Computed values

Task: estimate the HSE06 result for a magnesium-on-gallium substitution paired with an interstitial lithium atom in zinc blende GaAs (remark: shallow levels aren't counted).
Answer: only stable charge 0 e

Q: What does HSE06 give for an antimony-on-silicon substitution paired with an antimony-on-silicon substitution in zinc blende SiGe (alloy in an ordered configuration) (remark: shallow levels aren't counted)?
A: The only stable charge is 2 e.

Q: What does HSE06 give for phosphorus on a lattice site paired with an interstitial oxygen atom in diamond-cubic Ge (Fd3̄m) (remark: shallow levels aren't counted)?
A: The only stable charge is 1 e.

Task: estimate the HSE06 result for an indium-on-zinc substitution paired with a sodium-on-zinc substitution in wurtzite ZnO (P6₃mc) (remark: shallow levels aren't counted).
Answer: only stable charge 0 e

Task: estimate the HSE06 result for a carbon-on-phosphorus substitution paired with a selenium-on-phosphorus substitution in zinc blende InP (remark: shallow levels aren't counted).
Answer: only stable charge 0 e

Q: What does HSE06 give for germanium on a lattice site paired with tin on a lattice site in diamond cubic Si (remark: shallow levels aren't counted)?
A: The only stable charge is 0 e.

Q: What does HSE06 give for a hafnium-on-indium substitution paired with a silicon-on-gallium substitution in InGaZnO₄ (P2/m) (alloy in an ordered configuration) (remark: shallow levels aren't counted)?
A: The only stable charge is 2 e.

Task: estimate the HSE06 result for an arsenic-on-nitrogen substitution paired with a silicon-on-gallium substitution in wurtzite GaN (P6₃mc) (remark: shallow levels aren't counted).
Answer: only stable charge 1 e

Q: What does HSE06 give for a bromine-on-tellurium substitution in zinc blende CdTe (F4̄3m) (remark: shallow levels aren't counted)?
A: The only stable charge is 1 e.